Computed values

Q: What does r2SCAN give for the (010) surface of Pt₅NiGe₄ (Amm2) (5.2 Å film) (remark: doubtful)?
A: The DOS near EF (about ±0.2 eV) is 0.515 states/eV per atom.

Q: What does PBEsol give for Mn₃Ni (P6₃/mmc)?
A: The DOS near EF (about ±0.2 eV) is 0.661 states/eV per atom.

Task: estimate the PBEsol result for a (100) film of BaMnN3 (about 8 Å thick (on the ordered crystal's own axes)).
Answer: DOS near EF (about ±0.2 eV) 0.437 states/eV per atom

Task: estimate the r2SCAN result for Cs2RbNbOF5 (I4mm) (remark: doubtful: the average over energy may be far from the value at the Fermi level itself, and can even change the other way).
Answer: DOS near EF (about ±0.2 eV) 0.552 states/eV per atom